{"compound": "Fd-3m ZnCr2O4(111) on R-3 CaPdF6(01-12)", "method": "r2SCAN+rVV10 with HSE06 band edges", "VBO (film relative to the substrate) [eV]": 1.27, "CBO (film relative to the substrate) [eV]": 1.09}